First-principles data

Crystal & Method & Average QTAIM charge of Fe [e] & Average QTAIM charge of Al [e] & Average QTAIM charge of B [e] \\
\hline
Fe2AlB2 MAB phase & DFT-r2SCAN & -0.13 & 1.88 & -0.82 \\